Computed values

Within transition-state theory on rev-vdW-DF2//r2SCAN+rVV10 (no better than guessing on published processes), the initial uptake of MoCl5 after the inhibitor ethanol (100 Pa; a full layer wherever it stays) on clean Mo(110) vs. SiOCH modelled as methylated a-SiO2 with 2.8 Si-CH3/nm² and 1.4 OH/nm² (under 10 Pa of precursor) (remark: this method missed its lab check on sticking probabilities; first steps on ideal surfaces, not a film's selectivity; one patch of a glass that a learned potential made; the slab may have a lower form; this approach missed its lab check on selectivity; uptake on Mo(110) is rough; uptake on SiOCH is rough) is found to have a log10 of the uptake selectivity for Mo(110) over SiOCH (ratio of rates) at 250 °C of 4.2, a log10 of the uptake selectivity for Mo(110) over SiOCH (ratio of rates) at 400 °C of 4.3 and a log10 of the uptake selectivity for Mo(110) over SiOCH (ratio of rates) at 550 °C of 4.4.